Calculated properties

Compound	Space group	Method	First-neighbor distance r(V–S) [angstrom]	First-neighbor distance r(Ba–S) [angstrom]
orthorhombic BaVS3	Cmc21	DFT-r2SCAN	2.14	3.27